| crystal | symmetry | system | method | result |
|---|---|---|---|---|
| Hf3TiO8 | C222 | - | GGA-PBE | lattice constant a 5.603 Å; lattice constant b 10.43 Å; lattice constant c 5.610 Å |
| antifluorite Mg2Pb | - | (110) surface, 19.6 Å thick | GGA-PBE | ionization energy 3.67 eV |
| Sc3AlN | Pm-3m | neutral vacant N site (VN), 40-site supercell | GGA-PBEsol | mean outward shift of the defect site's first shell of neighbours 0.043 Å; largest shift of a host atom 0.043 Å |
| rhombohedral BiAlO3 | R3c | - | GGA-PBEsol | calculated band gap 2.79 eV |